Simulation summary

| crystal | symmetry | functional | result |
|---|---|---|---|
| monoclinic Mg2NiGa2 | C2/m, monoclinic | r²SCAN | imaginary part of the dielectric constant due to interband transitions at 3 eV 17; imaginary part of the dielectric constant due to interband transitions at 5 eV 4.7 |
| rhombohedral Sc4Ru2CuZn | R-3m, rhombohedral | r²SCAN | imaginary part of the dielectric constant due to interband transitions at 0.5 eV 34; imaginary part of the dielectric constant due to interband transitions at 0.75 eV 34; imaginary part of the dielectric constant due to interband transitions at 1 eV 31; imaginary part of the dielectric constant due to interband transitions at 1.25 eV 28; imaginary part of the dielectric constant due to interband transitions at 1.5 eV 18; imaginary part of the dielectric constant due to interband transitions at 2 eV 13 |
| orthorhombic La6ZnIn5 | Cmmm, orthorhombic | r²SCAN | imaginary part of the dielectric constant due to interband transitions at 3 eV 9.6; imaginary part of the dielectric constant due to interband transitions at 5 eV 5.3 |
| rhombohedral Ba2Zn15Al2 | R-3m, rhombohedral | r²SCAN | imaginary part of the dielectric constant due to interband transitions at 0.5 eV 99; imaginary part of the dielectric constant due to interband transitions at 0.75 eV 76; imaginary part of the dielectric constant due to interband transitions at 1 eV 62; imaginary part of the dielectric constant due to interband transitions at 1.25 eV 55; imaginary part of the dielectric constant due to interband transitions at 1.5 eV 52; imaginary part of the dielectric constant due to interband transitions at 2 eV 41 |
| ScAl2Ge | I4/mmm | r²SCAN | imaginary part of the dielectric constant due to interband transitions at 0.5 eV 33; imaginary part of the dielectric constant due to interband transitions at 0.75 eV 31; imaginary part of the dielectric constant due to interband transitions at 1 eV 32; imaginary part of the dielectric constant due to interband transitions at 1.25 eV 35; imaginary part of the dielectric constant due to interband transitions at 1.5 eV 31; imaginary part of the dielectric constant due to interband transitions at 2 eV 34 |
| tetragonal Nb4SiBi2 | I4/mcm, tetragonal | r²SCAN | imaginary part of the dielectric constant due to interband transitions at 3 eV 19; imaginary part of the dielectric constant due to interband transitions at 5 eV 13 |
| orthorhombic Nd3Ag4Sn4 | Immm, orthorhombic | r²SCAN | imaginary part of the dielectric constant due to interband transitions at 0.5 eV 35; imaginary part of the dielectric constant due to interband transitions at 0.75 eV 20; imaginary part of the dielectric constant due to interband transitions at 1 eV 16; imaginary part of the dielectric constant due to interband transitions at 1.25 eV 18; imaginary part of the dielectric constant due to interband transitions at 1.5 eV 24; imaginary part of the dielectric constant due to interband transitions at 2 eV 18 |
| rhombohedral Mg3Pd2Ga7 | R-3m, rhombohedral | r²SCAN | imaginary part of the dielectric constant due to interband transitions at 0.5 eV 176; imaginary part of the dielectric constant due to interband transitions at 0.75 eV 94; imaginary part of the dielectric constant due to interband transitions at 1 eV 49; imaginary part of the dielectric constant due to interband transitions at 1.25 eV 32; imaginary part of the dielectric constant due to interband transitions at 1.5 eV 28; imaginary part of the dielectric constant due to interband transitions at 2 eV 24 |
| orthorhombic LaBi3 | Cmcm, orthorhombic | r²SCAN+rVV10 | imaginary part of the dielectric constant due to interband transitions at 0.5 eV 97; imaginary part of the dielectric constant due to interband transitions at 0.75 eV 54; imaginary part of the dielectric constant due to interband transitions at 1 eV 40; imaginary part of the dielectric constant due to interband transitions at 1.25 eV 30; imaginary part of the dielectric constant due to interband transitions at 1.5 eV 22; imaginary part of the dielectric constant due to interband transitions at 2 eV 15 |
| monoclinic SbTe2Se6 | C2/m, monoclinic | r²SCAN+rVV10 | imaginary part of the dielectric constant due to interband transitions at 3 eV 25; imaginary part of the dielectric constant due to interband transitions at 5 eV 5.9 |
| TaCoRu2 | P4/mmm | r²SCAN | imaginary part of the dielectric constant due to interband transitions at 3 eV 27; imaginary part of the dielectric constant due to interband transitions at 5 eV 12 |
| Mg2Ag4Sn | Immm | r²SCAN | imaginary part of the dielectric constant due to interband transitions at 0.5 eV 85; imaginary part of the dielectric constant due to interband transitions at 0.75 eV 63; imaginary part of the dielectric constant due to interband transitions at 1 eV 32; imaginary part of the dielectric constant due to interband transitions at 1.25 eV 24; imaginary part of the dielectric constant due to interband transitions at 1.5 eV 17; imaginary part of the dielectric constant due to interband transitions at 2 eV 15 |
| NiPtZnAl | P4mm | r²SCAN | imaginary part of the dielectric constant due to interband transitions at 3 eV 11; imaginary part of the dielectric constant due to interband transitions at 5 eV 7.6 |
| monoclinic Ba2Pd6AgSb | C2/m, monoclinic | r²SCAN | imaginary part of the dielectric constant due to interband transitions at 3 eV 10; imaginary part of the dielectric constant due to interband transitions at 5 eV 4.1 |
| hexagonal PdPtZn3Sn2 | P63/mmc, hexagonal | r²SCAN | imaginary part of the dielectric constant due to interband transitions at 0.5 eV 69; imaginary part of the dielectric constant due to interband transitions at 0.75 eV 36; imaginary part of the dielectric constant due to interband transitions at 1 eV 21; imaginary part of the dielectric constant due to interband transitions at 1.25 eV 21; imaginary part of the dielectric constant due to interband transitions at 1.5 eV 25; imaginary part of the dielectric constant due to interband transitions at 2 eV 18 |
| cubic Zn3Ga | Pm-3m, cubic | r²SCAN | imaginary part of the dielectric constant due to interband transitions at 3 eV 7.8; imaginary part of the dielectric constant due to interband transitions at 5 eV 1.5 |
| IrZn2 | I4/mmm | r²SCAN | imaginary part of the dielectric constant due to interband transitions at 0.5 eV 0.41; imaginary part of the dielectric constant due to interband transitions at 0.75 eV 2.6; imaginary part of the dielectric constant due to interband transitions at 1 eV 13; imaginary part of the dielectric constant due to interband transitions at 1.25 eV 18; imaginary part of the dielectric constant due to interband transitions at 1.5 eV 21; imaginary part of the dielectric constant due to interband transitions at 2 eV 19 |
| Sn5PTe4 | Imm2 | r²SCAN+rVV10 | imaginary part of the dielectric constant due to interband transitions at 0.5 eV 26; imaginary part of the dielectric constant due to interband transitions at 0.75 eV 5.8; imaginary part of the dielectric constant due to interband transitions at 1 eV 9.0; imaginary part of the dielectric constant due to interband transitions at 1.25 eV 21; imaginary part of the dielectric constant due to interband transitions at 1.5 eV 47; imaginary part of the dielectric constant due to interband transitions at 2 eV 44 |
| Mg2Ni3Ga | P63/mmc | r²SCAN | imaginary part of the dielectric constant due to interband transitions at 3 eV 10; imaginary part of the dielectric constant due to interband transitions at 5 eV 6.3 |
| tetragonal Ca4Ir | I41/amd, tetragonal | r²SCAN | imaginary part of the dielectric constant due to interband transitions at 3 eV 5.6; imaginary part of the dielectric constant due to interband transitions at 5 eV 3.8 |
| cubic CaPd3 | Pm-3m, cubic | r²SCAN | imaginary part of the dielectric constant due to interband transitions at 3 eV 12; imaginary part of the dielectric constant due to interband transitions at 5 eV 5.8 |
| orthorhombic La2Ni4Ga5 | Fmmm, orthorhombic | r²SCAN | imaginary part of the dielectric constant due to interband transitions at 3 eV 13; imaginary part of the dielectric constant due to interband transitions at 5 eV 9.2 |
| tetragonal BaCu2Sb2 | P4/nmm, tetragonal | r²SCAN | imaginary part of the dielectric constant due to interband transitions at 3 eV 15; imaginary part of the dielectric constant due to interband transitions at 5 eV 7.1 |
| MgRuSb | P4/nmm | r²SCAN | imaginary part of the dielectric constant due to interband transitions at 0.5 eV 4.7; imaginary part of the dielectric constant due to interband transitions at 0.75 eV 2.9; imaginary part of the dielectric constant due to interband transitions at 1 eV 6.1; imaginary part of the dielectric constant due to interband transitions at 1.25 eV 17; imaginary part of the dielectric constant due to interband transitions at 1.5 eV 14; imaginary part of the dielectric constant due to interband transitions at 2 eV 13 |